formula; symmetry; system; functional; remark; result
gaseous SO2F; -; name: fluorodioxosulfur; G0W0@ωB97X-D3(BJ)//ωB97X-D3(BJ); not checked against measurements; "binding energy of occupied level 13 (counted from the highest, with levels of like energy grouped) 22.4 eV; binding energy of occupied level 14 (counted from the highest, with levels of like energy grouped) 23.0 eV; binding energy of occupied level 15 (counted from the highest, with levels of like energy grouped) 33.0 eV; binding energy of occupied level 16 (counted from the highest, with levels of like energy grouped) 35.2 eV; binding energy of occupied level 17 (counted from the highest, with levels of like energy grouped) 39.9 eV"
hexagonal La2O3; P-3m1; Fe on La's site, net spin 6 μB at charge +3 and 7 μB at charge +2, in a metastable form at charge +3; r2SCAN; "the same atoms are lower as another defect; may be a broken-symmetry spin state; the spin is unsure; a lower electronic state was found; such barriers missed their lab check, and real ones can be far lower"; classical capture barrier from the configuration-coordinate curves (electron capture at charge +3) 1.56 eV
aluminum arsenide; F-43m; missing aluminum atom in the aluminum-terminated core of the 90° Shockley partial, Burgers vector 1/6⟨112⟩, line along ⟨110⟩, glide plane (111), core structure: glide set, with the double-period reconstruction, one defect per 16.1 Å of line; r2SCAN; -; "distance of its best site from the core's centre (charge +1) 0.9 Å; excess Voronoi volume of its best site in the clean core (charge +1) 1.8 %"
bare (0001)-oriented cobalt surface; -; "surface Co atom (bonded to 9 Co, and to I of the adsorbate; level with the adsorbate-free surface's top heavy atom; one of 10 alike) beside reacted SiI4 (split into Si (on Co) and 4 × I (on Co)), θ = 1.19 nm⁻²"; r²SCAN ΔSCF on r²SCAN+rVV10 geometries; "its lab check passed, but had no case like this; its calibration, in a metal, may not carry over; other products may be lower; about the mean of a spin-split line"; core-level Co 2p3/2 binding energy (from the Fermi level, calibrated to one measured line) 778.31 eV